formula; symmetry; case; theory; result; observed
rock-salt YAs; Fm-3m; -; DFT (r2SCAN); "ρ_calc 5.51 g/cm³; energy above the convex hull of competing phases -293 meV atom⁻¹; crystal binding energy relative to isolated atoms 5.32 eV per atom; electronic DOS g(EF) 0.08 per eV per atom"; density = 5.59 g/cm³ (cubic), cohesive energy = 1043 kJ/mol (heats of formation)
Bi2AcO4Cl; P4/mmm; -; r²SCAN+rVV10; "ρ_calc 8.48 g/cm³; energy above the convex hull of competing phases -14 meV atom⁻¹; crystal binding energy relative to isolated atoms 4.91 eV per atom"; -
LiMgBN2; I-4m2; -; DFT (r2SCAN); "ρ_calc 1.85 g/cm³; energy above the convex hull of competing phases -17 meV atom⁻¹; crystal binding energy relative to isolated atoms 4.89 eV per atom"; LiMgBN2 (tetragonal): density = 1.81 g/cm³ (X-ray density)
rubidium indium selenide; R-3m; -; r²SCAN+rVV10; "ρ_calc 5.25 g/cm³; energy above the convex hull of competing phases 72 meV atom⁻¹; crystal binding energy relative to isolated atoms 3.26 eV per atom"; -
Li3BeCd2P3; Cc; -; DFT (r2SCAN); "ρ_calc 3.85 g/cm³; energy above the convex hull of competing phases 48 meV atom⁻¹; crystal binding energy relative to isolated atoms 2.87 eV per atom"; -
Hf3TaB4; Pmm2; -; DFT (r2SCAN); "ρ_calc 12.68 g/cm³; energy above the convex hull of competing phases 30 meV atom⁻¹; crystal binding energy relative to isolated atoms 7.27 eV per atom; electronic DOS g(EF) 0.36 per eV per atom"; -
K4Ag2Te3; Cmcm; -; DFT (r2SCAN); "ρ_calc 3.32 g/cm³; energy above the convex hull of competing phases 103 meV atom⁻¹; crystal binding energy relative to isolated atoms 2.59 eV per atom"; -
RbCaU2Se4; R-3m; -; DFT-PBE; "ρ_calc 6.81 g/cm³; energy above the convex hull of competing phases 62 meV atom⁻¹; crystal binding energy relative to isolated atoms 4.52 eV per atom; electronic DOS g(EF) 1.40 per eV per atom"; -
Ti3Sn; Pm-3n; NM calculation; DFT (r2SCAN); "ρ_calc 6.10 g/cm³; crystal binding energy relative to isolated atoms 4.64 eV per atom; electronic DOS g(EF) 1.68 per eV per atom"; Ti3Sn (P63/mmc): density = 6 g/cm³
LuOBr; R-3m; -; DFT (r2SCAN); "ρ_calc 7.29 g/cm³; energy above the convex hull of competing phases -74 meV atom⁻¹; crystal binding energy relative to isolated atoms 5.96 eV per atom"; -
MnSbO4; P-1; -; DFT-PBE; "ρ_calc 5.88 g/cm³; energy above the convex hull of competing phases 55 meV atom⁻¹; crystal binding energy relative to isolated atoms 4.62 eV per atom"; -
Hg3BeTe2Cl4; P6_3mc; -; r²SCAN+rVV10; "ρ_calc 5.56 g/cm³; energy above the convex hull of competing phases 19 meV atom⁻¹; crystal binding energy relative to isolated atoms 2.51 eV per atom"; -
NaYTc2O6; Pmc2_1; -; DFT (r2SCAN); "ρ_calc 5.86 g/cm³; energy above the convex hull of competing phases -8 meV atom⁻¹; crystal binding energy relative to isolated atoms 5.79 eV per atom"; -
Ca4Gd2Mg3; I4/mmm; -; DFT-PBE; "ρ_calc 3.01 g/cm³; energy above the convex hull of competing phases 9 meV atom⁻¹; crystal binding energy relative to isolated atoms 2.22 eV per atom; electronic DOS g(EF) 1.25 per eV per atom"; -
silver tetraiodobismuthate; P2/m; -; r²SCAN+rVV10; "ρ_calc 6.03 g/cm³; energy above the convex hull of competing phases 17 meV atom⁻¹; crystal binding energy relative to isolated atoms 2.34 eV per atom"; -
Ti2ZnB2; P-6m2; -; DFT-PBE; "ρ_calc 5.02 g/cm³; energy above the convex hull of competing phases 71 meV atom⁻¹; crystal binding energy relative to isolated atoms 5.49 eV per atom; electronic DOS g(EF) 0.66 per eV per atom"; -